Computed values

crystal	symmetry	system	functional	remark	formation energy with Fermi level at valence band top (charge +2) [eV]	formation energy with Fermi level at valence band top (charge +1) [eV]	formation energy with Fermi level at valence band top (charge 0) [eV]	formation energy with Fermi level at valence band top (charge -1) [eV]	formation energy with Fermi level at valence band top (charge -2) [eV]	formation energy with Fermi level in mid gap [eV]
ordered ZnSe0.25S0.75	P-43m	nickel interstitial defect (Ni_i), alloy with ordered site occupancies, growth conditions best suited to forming the defect, μ_Ni − μ_Ni(elemental) = 0 eV	r2SCAN with HSE06 band edges	a lower state may be missing; not checked against measurements	-0.03	0.50	2.03	5.54	8.93	2.01